Computed values

According to binary-encounter-Bethe (BEB) theory on Hartree-Fock orbitals with an ωB97M-V threshold, gaseous VO(OiPr) (name: isopropoxooxovanadium) (remark: not checked against measurements; its ionization threshold is unsure; Hartree-Fock's electronic state may differ from DFT's) has a peak value of the total electron ionisation cross-section Q_ion of 14.4 Å² and an electron energy at the ionization cross section maximum of 84 eV.
According to transition-state theory on optB88-vdW//r²SCAN+rVV10, the reaction [C4H10O3Si]H* + Hf(NMe2)4 → [C4H10O3Si]Hf(NMe2)3* + HNMe2 (Hf(NMe2)4 = tetrakis(dimethylamido)hafnium) at a full inhibitor layer of butyltrihydroxysilane (bound by Si(nBu)(OH)3 + NH2* → SiC4H11O3* + NH3; 3.4 per nm²) on amorphous Si3N4 with 4.3 NH2 and 4.3 NH per nm² (1.16 nm² cell, gas at 10 Pa) (remark: not checked against measurements; its edge-sharing tetrahedra may be unusually reactive; one patch of a glass that a learned potential made; the slab has a lower form; with estimated vibrations) has a log10 of net reaction events per site per second at 150 °C, disregarding competing reactions of -2.3, a log10 of net reaction events per site per second at 250 °C, disregarding competing reactions of -3.2 and a log10 of net reaction events per site per second at 350 °C, disregarding competing reactions of -3.7.
At the ωB97M-V//r²SCAN+rVV10 level, the reaction O-[C4H12NSi]* + Ru(dmpd)2 → O-Ru(dmpd)* + [C4H12NSi]dmpd (Ru(dmpd)2 = bis(2,4-dimethylpentadienyl)ruthenium) at a full inhibitor layer of bis(dimethylamino)dimethylsilane (bound by SiMe2(NMe2)2 + H* → SiC4H12N* + C2H7N; 2.1 per nm²), less one molecule per cell, on a-SiO2 with an OH site density of 4.1 sites/nm² (1.45 nm² supercell) (remark: not checked against measurements; from a constrained structure, not a true saddle; one patch of a glass that a learned potential made; the reference layer relaxed to a lower form; the slab has a lower form) shows an ETS − E(separated reactants) of 3.74 eV and an activation energy Ea referenced to the adsorbed state of 4.63 eV.
According to RPBE ΔSCF on r²SCAN+rVV10 geometries, a C atom (bonded to H and 2 C, and to Co of the surface; C-C 1.42 to 1.44 Å, C-surface Co 2.04 Å; one of 3 alike) of intact adsorbed aniline on bare Co(0001) (coverage 1.19 per nm²) (remark: its lab check passed, but had no case like this) has a C 1s core-level binding energy relative to EF (calibrated against one experimental peak) of 284.50 eV.
According to HSE06 on r²SCAN geometries, a Ga atom (bonded to 4 O; 3.50 Å from the defect) at an O vacancy (charge 0; the missing O was bonded to 1 In and 2 Ga; nearest metals Ga at 1.7 Å, In at 1.9 Å, Ga at 2.4 Å, In at 3.3 Å and Ga at 3.4 Å) in melt-quenched amorphous InGaZnO4 (quench rate 3 K/ps) (remark: such values missed their lab check; a learned potential made the glass) has a C_Q(⁷¹Ga) of 16.6 MHz.
At the r²SCAN+rVV10 level, the tetragonal P42/nmc phase of HfO2 with Sn on 3.12% of the cation sublattice and charge-uncompensated vacancies on 3.12% of the O sublattice (zero pressure, one Hf31SnO62 SQS) (remark: the cell is held, and may deform if free) shows an effective polar phonon frequency of 172 cm^-1.
At the r²SCAN ΔSCF on r²SCAN+rVV10 geometries level, a surface W atom (bonded to 10 W, and to N of the adsorbate; level with the adsorbate-free surface's top heavy atom; one of 2 alike) beside reacted NH2 (split into NH (on W) and H (on W)) on uncovered (110) face of tungsten (adsorbate coverage of 0.88 per nm²) (remark: its lab check passed, but had no case like this; other products may be lower) shows a W 4f7/2 core-level binding energy relative to EF (calibrated against one experimental peak) of 31.23 eV, a W 4f7/2 relative binding energy (substrate line set to zero) of -0.16 eV, a ΔBE_initial(W 4f7/2) vs. substrate peak of -0.02 eV and a W 4f7/2 XPS shift due to final-state effects, measured from the substrate's own peak of -0.14 eV.
According to r²SCAN, InP (space group F-43m, no. 216) (under uniaxial tension along [100], all other stress components relaxed) has an initial modulus of elasticity of 60 GPa.